{"compound": "cubic Y2O3", "space_group": "Ia-3", "system": "Co on Y's site, on the Y site with 6 O neighbours at a mean 2.28 Å, net spin 6 μB at charge +2 and 5 μB at charge +1, in a metastable form at charge +1", "method": "HISS", "remark": "the same atoms are lower as another defect; the spin is unsure; a lower electronic state was found; the host also self-traps holes; such barriers missed their lab check, and real ones can be far lower", "classical h⁺ capture barrier (CCD curve crossing, q_initial = +1) [eV]": 0.00, "Marcus hole-capture barrier, q = +1 [eV]": 0.00}
{"compound": "rutile TiO2", "space_group": "P42/mnm", "system": "Ta on Ti's site, net spin 0 μB at charge +1 and 1 μB at charge 0", "method": "DD-r²SCAN", "remark": "depends on the cell's size; such barriers missed their lab check, and real ones can be far lower", "classical electron capture barrier at charge +1 from the configuration coordinate diagram [eV]": 0.01, "Marcus barrier for electron capture in charge state +1 [eV]": 0.03}
{"compound": "diamond (carbon)", "system": "(Al_C + H_i) complex, net spin 0 μB at charge 0 and 1 μB at charge -1", "method": "DD-r²SCAN", "remark": "the pair isn't bound at some charges; one vibration describes it poorly; the carrier changes its orbital on the way; from an extrapolated curve; such barriers missed their lab check, and real ones can be far lower", "classical electron capture barrier at charge 0 from the configuration coordinate diagram [eV]": 1.19, "Marcus barrier for electron capture in charge state 0 [eV]": 0.14}
{"compound": "α-aluminum oxide", "space_group": "R-3c, No. 167", "system": "Na_Al center, net spin 3 μB at charge +1 and 2 μB at charge 0", "method": "DD-r²SCAN", "remark": "the spin is unsure; from an extrapolated curve; such barriers missed their lab check, and real ones can be far lower", "classical h⁺ capture barrier (CCD curve crossing, q_initial = 0) [eV]": 0.02}
{"compound": "HfZrO4 (HZO)", "space_group": "Pc, No. 7", "system": "N_i center, net spin 1 μB at charge +2 and 0 μB at charge +1, in a metastable form at charge +1", "method": "r²SCAN", "remark": "such barriers missed their lab check, and real ones can be far lower", "classical electron capture barrier at charge +2 from the configuration coordinate diagram [eV]": 0.80}
{"compound": "β-Ga2O3", "space_group": "C2/m", "system": "P on O's site, on the O site with 3 Ga neighbours at a mean 1.91 Å, net spin 0 μB at charge +1 and 1 μB at charge 0, in a metastable form at charge +1", "method": "HSE", "remark": "a lower electronic state was found; one charge is never the lowest (negative U); one vibration describes it poorly; from an extrapolated curve; such barriers missed their lab check, and real ones can be far lower", "classical electron capture barrier at charge +1 from the configuration coordinate diagram [eV]": 0.36, "Marcus barrier for electron capture in charge state +1 [eV]": 0.16}
{"compound": "α-quartz silica", "space_group": "P3221, No. 154", "system": "(Al_Si + As_Si) complex, net spin 1 μB at charge -1 and 0 μB at charge -2", "method": "HSE", "remark": "one charge is never the lowest (negative U); the pair isn't bound at some charges; such barriers missed their lab check, and real ones can be far lower", "classical electron capture barrier at charge -1 from the configuration coordinate diagram [eV]": 0.04, "Marcus barrier for electron capture in charge state -1 [eV]": 0.07, "Marcus hole-capture barrier, q = -2 [eV]": 1.94}
{"compound": "AlN (aluminum nitride)", "system": "Ag_Al center, net spin 2 μB at charge 0 and 1 μB at charge -1", "method": "r²SCAN", "remark": "from an extrapolated curve; such barriers missed their lab check, and real ones can be far lower", "classical h⁺ capture barrier (CCD curve crossing, q_initial = -1) [eV]": 0.46}
{"compound": "AlAs (aluminum arsenide)", "system": "Ge_Al center, net spin 0 μB at charge +1 and 1 μB at charge 0", "method": "HISS", "remark": "such barriers missed their lab check, and real ones can be far lower", "classical electron capture barrier at charge +1 from the configuration coordinate diagram [eV]": 0.00, "Marcus barrier for electron capture in charge state +1 [eV]": 0.00}
{"compound": "cubic BAs", "space_group": "F-43m, no. 216", "system": "boron-site copper, net spin 1 μB at charge -1 and 0 μB at charge -2", "method": "r²SCAN", "remark": "such barriers missed their lab check, and real ones can be far lower", "classical electron capture barrier at charge -1 from the configuration coordinate diagram [eV]": 0.75, "Marcus barrier for electron capture in charge state -1 [eV]": 0.80, "Marcus hole-capture barrier, q = -2 [eV]": 1.80}
{"compound": "monoclinic ZrO2", "space_group": "P21/c", "system": "Be on Zr's site, net spin 1 μB at charge -1 and 0 μB at charge -2", "method": "r²SCAN", "remark": "it has rearranged away from the named sites; one charge is never the lowest (negative U); the host also self-traps holes; from an extrapolated curve; such barriers missed their lab check, and real ones can be far lower", "classical h⁺ capture barrier (CCD curve crossing, q_initial = -2) [eV]": 0.07, "Marcus hole-capture barrier, q = -2 [eV]": 0.11}
{"compound": "monoclinic HfO2", "space_group": "P21/c", "system": "Sc on Hf's site next to interstitial Cu, net spin 0 μB at charge 0 and 1 μB at charge -1, in a metastable form at charge 0", "method": "r²SCAN", "remark": "one charge is never the lowest (negative U); the host also self-traps holes; such barriers missed their lab check, and real ones can be far lower", "classical h⁺ capture barrier (CCD curve crossing, q_initial = -1) [eV]": 2.46}
{"compound": "Si (silicon)", "system": "(In_Si + Fe_i) complex, net spin 4 μB at charge +1 and 3 μB at charge 0", "method": "HSE", "remark": "from an extrapolated curve; such barriers missed their lab check, and real ones can be far lower", "classical h⁺ capture barrier (CCD curve crossing, q_initial = 0) [eV]": 0.03}
{"compound": "GaAs (gallium arsenide)", "system": "C_i center, net spin 1 μB at charge +1 and 2 μB at charge 0, in a metastable form at charge +1", "method": "r²SCAN", "remark": "the spin is unsure; such barriers missed their lab check, and real ones can be far lower", "classical electron capture barrier at charge +1 from the configuration coordinate diagram [eV]": 0.89, "Marcus barrier for electron capture in charge state +1 [eV]": 1.41, "classical h⁺ capture barrier (CCD curve crossing, q_initial = 0) [eV]": 0.01, "Marcus hole-capture barrier, q = 0 [eV]": 0.01}
{"compound": "β-silicon nitride", "space_group": "P63/m, No. 176", "system": "(Hf_Si + V_N) complex, on the N site with 3 Si neighbours at a mean 1.73 Å, net spin 0 μB at charge +3 and 1 μB at charge +2, in a metastable form at charge +2", "method": "HISS", "remark": "one charge is never the lowest (negative U); one vibration describes it poorly; such barriers missed their lab check, and real ones can be far lower", "classical h⁺ capture barrier (CCD curve crossing, q_initial = +2) [eV]": 0.15, "Marcus hole-capture barrier, q = +2 [eV]": 0.12}
{"compound": "wurtzite GaN", "space_group": "P63mc", "system": "Ca on Ga's site next to P on N's site, net spin 0 μB at charge +1 and 1 μB at charge 0, in a metastable form at charge 0", "method": "DD-r²SCAN", "remark": "a lower electronic state was found; the carrier changes its orbital on the way; one vibration describes it poorly; from an extrapolated curve; such barriers missed their lab check, and real ones can be far lower", "classical electron capture barrier at charge +1 from the configuration coordinate diagram [eV]": 0.00}
{"compound": "3C-silicon carbide", "space_group": "F-43m, No. 216", "system": "Pt_Si center, net spin 2 μB at charge 0 and 3 μB at charge -1", "method": "HISS", "remark": "the spin is unsure; the carrier changes its orbital on the way; from an extrapolated curve; such barriers missed their lab check, and real ones can be far lower", "classical h⁺ capture barrier (CCD curve crossing, q_initial = -1) [eV]": 2.21}
{"compound": "zinc-blende SiGe", "system": "(P_Si + V_Si) complex, an ordered alloy, net spin 1 μB at charge 0 and 2 μB at charge -1", "method": "HSE", "remark": "the spin is unsure; the same atoms are lower as another defect; from an extrapolated curve; such barriers missed their lab check, and real ones can be far lower", "classical electron capture barrier at charge 0 from the configuration coordinate diagram [eV]": 0.47}
{"compound": "InGaZnO4", "space_group": "P2/m", "system": "Mg on Zn's site next to N on O's site, with its cations ordered, on the O site with 2 Ga + 2 Zn neighbours at a mean 1.99 Å, net spin 2 μB at charge +3 and 1 μB at charge +2, in a metastable form at charge +3", "method": "HSE", "remark": "one charge is never the lowest (negative U); the pair isn't bound at some charges; from an extrapolated curve; such barriers missed their lab check, and real ones can be far lower", "classical electron capture barrier at charge +3 from the configuration coordinate diagram [eV]": 0.08}
{"compound": "hexagonal lanthana", "system": "Co_La center, net spin 4 μB at charge 0 and 3 μB at charge -1", "method": "HSE", "remark": "the host also self-traps holes; from an extrapolated curve; such barriers missed their lab check, and real ones can be far lower", "classical h⁺ capture barrier (CCD curve crossing, q_initial = -1) [eV]": 0.13}
{"compound": "rhombohedral LAO", "space_group": "R-3c, No. 167", "system": "N_O center, net spin 0 μB at charge +3 and 1 μB at charge +2, in a metastable form at charge +3", "method": "HSE", "remark": "a lower electronic state was found; one charge is never the lowest (negative U); the carrier changes its orbital on the way; one vibration describes it poorly; from an extrapolated curve; such barriers missed their lab check, and real ones can be far lower", "classical electron capture barrier at charge +3 from the configuration coordinate diagram [eV]": 0.03}
{"compound": "InP (indium phosphide)", "system": "Ta_In center, net spin 1 μB at charge +1 and 2 μB at charge 0", "method": "DD-r²SCAN", "remark": "from an extrapolated curve; such barriers missed their lab check, and real ones can be far lower", "classical h⁺ capture barrier (CCD curve crossing, q_initial = 0) [eV]": 1.43}
{"compound": "CdTe (cadmium telluride)", "system": "Os_Cd center, net spin 1 μB at charge +1 and 2 μB at charge 0", "method": "DD-r²SCAN", "remark": "the spin is unsure; from an extrapolated curve; such barriers missed their lab check, and real ones can be far lower", "classical electron capture barrier at charge +1 from the configuration coordinate diagram [eV]": 0.52, "classical h⁺ capture barrier (CCD curve crossing, q_initial = 0) [eV]": 0.91}
{"compound": "GaP (gallium phosphide)", "system": "Ti_Ga center, net spin 0 μB at charge +1 and 1 μB at charge 0", "method": "r²SCAN", "remark": "such barriers missed their lab check, and real ones can be far lower", "classical h⁺ capture barrier (CCD curve crossing, q_initial = 0) [eV]": 0.46, "Marcus hole-capture barrier, q = 0 [eV]": 0.43}